First-principles data

amorphous SiO2 with 4.1 F per nm², etch step (*O)SiF3 + CHF3(g) → *OCHF2 + SiF4(g) (CHF3 breaking the last Si-O back bond; once the site has reacted with 2 HF), at the Si that starts bonded to F at 1.56, F at 1.57, F at 1.57 and O at 1.60 Å, whose 1.60 Å bond breaks, 1.45 nm² cell by HSE06-D3(BJ)//r²SCAN+rVV10 (remark: not checked against measurements; a better way to the gas may need less; one patch of a glass that a learned potential made; one site of one small amorphous model; the surface is metastable, as it has a lower form) → energy required to desorb the volatile reaction product 0.27 eV
monoclinic HfO$_{2}$, yttrium–hydrogen defect pair (Y$_\text{Hf}$–H$_\text{i}$), net spin 0 μB at charge 0 and 1 μB at charge -1 by r2SCAN meta-GGA (remark: one charge is never the lowest (negative U); one charge would lose its carrier to a band; from an extrapolated curve; such barriers missed their lab check, and real ones can be far lower) → ΔE$_{b}$ for electron capture, q = 0 (classical, from potential energy curves along the configuration coordinate) 0.25 eV, electron capture barrier from Marcus theory (initial charge state 0) 0.27 eV
OH-terminated α-Al$_{2}$O$_{3}$(0001) with 15.3 bridging OH nm⁻², band of the bend of OH bonded to two Al (mixed with the Si-O stretch of O bonded to two Al and Si; the higher in wavenumber of 2 such; 7 modes per cell) at the reacting site before the step O-SiMe3* + ZnEt2 → O-ZnEt* + SiMe3Et (earlier: SiMe3(NMe2) binds at O-H and loses NMe2 as HNMe2), 1.4 nm² cell by DFT (PBEsol) (remark: not checked against measurements; rough, from few k-points) → IR band intensity per simulation cell (sum over both field directions parallel to the surface) 1300 km/mol
diamond cubic Si, gold–manganese defect pair (Au$_\text{Si}$–Mn$_\text{i}$), in its lowest form at each charge by HSE06 hybrid DFT → lowest principal value of the force dipole tensor at defect charge q = 0 (positive when it dilates the crystal) 2.1 eV, intermediate eigenvalue of the elastic dipole tensor in charge state 0 (positive for lattice expansion) 9.3 eV, P$_{1}$ in the 0 charge state (elastic dipole principal values ordered P$_{1}$ ≥ P$_{2}$ ≥ P$_{3}$, positive for dilatation of the crystal) 11.3 eV